Computed values

CoMoGe (Pnma), (0 0 1) facet, 6.9 Å thin film / r2SCAN+rVV10 / electron work function: 4.48 eV
FeMnCaGe$_{2}$ (I-4m2), (1 0 0) facet, 7.7 Å thin film / DFT-LDA / electron work function: 4.08 eV
InAg$_{5}$Sr, thin (100)-oriented layer, slab thickness of about 7 Å / HSE / electron work function: 3.90 eV
NiPSe$_{3}$ (nickel phosphorus triselenide) (R-3), two-dimensional structure, layer count 1 / rev-vdW-DF2 (remark: not the ground state) / electron work function: 5.01 eV
Al$_{4}$Ni$_{2}$Co (R-3m), (0001) facet, 6.5 Å thin film / SCAN+rVV10 / electron work function: 4.66 eV
VHfSe$_{4}$ (P2$_{1}$/m), two-dimensional structure, 2 layers thick / r2SCAN+D3(BJ) / electron work function: 5.78 eV
Ir$_{2}$YP$_{2}$, thin (100)-oriented layer, ~8 Å thick, indexed on the ordered crystal's axes, outermost Ir replaced by Co / HISS / electron work function: 4.32 eV
Sc2Zr2N3 (C2/m), (001) surface, 5.4 Å film / GGA-PBEsol / electron work function: 3.47 eV